1. previously adsorbate-free (101̄0) face of AlN loaded with 1.1 HF per square nanometer, 0.93 nm² cell: r²SCAN+rVV10 (remark: from a provisional projection) mean ICOHP of the intact N–Al back bonds before modification, for surface N bonded to 1 H of the added atoms -6.81 eV, post-modification mean ICOHP of surviving back bonds to Al at surface N bonded to 1 added H -5.47 eV
2. clean Al(110) surface after uptake of 1.1 I atoms/nm², 0.90 nm² cell: r²SCAN+rVV10 (remark: from a provisional projection) avg. ICOHP (Al–Al back bonds, intact), before modification, surface Al binding 1 added I -2.21 eV, back-bond strength as mean ICOHP after modification, intact Al–Al bonds of surface Al bonded to 1 added I -2.07 eV
3. initially bare amorphous Al2O3, after adsorbing 2.7 HCl per nm², 1.11 nm² cell: r²SCAN+rVV10 (remark: a rebuilt layer, which a real surface needn't reach; from a provisional projection; one patch of a glass that a learned potential made) mean ICOHP of the intact O–Al back bonds before modification, for surface O bonded to 1 H of the added atoms -7.50 eV, post-modification mean ICOHP of surviving back bonds to Al at surface O bonded to 1 added H -5.46 eV